Computed values

| Formula | Symmetry | Functional | Surface energy [J/m2] |
|---|---|---|---|
| (130)-oriented orthorhombic ZrGe2 surface | Cmcm | r²SCAN | 1.29 |